We ran PET-OMAD-S (machine-learned potential) on Mg3Zn5Ge4 (P-43m, cubic) (remark: doubtful: the cell and its end members may not have kept one structure) and found that its formation energy referenced to the Fm-3m phases of Mg2Ge and Zn2Ge is -10.29 meV atom⁻¹.